Computed values

When a nanosheet of HfSnSeS3 is calculated with DFT (PBE), the alloy formation energy referenced to the corresponding HfSnS4 and HfSnSe4 sheets is -6.840 meV/atom.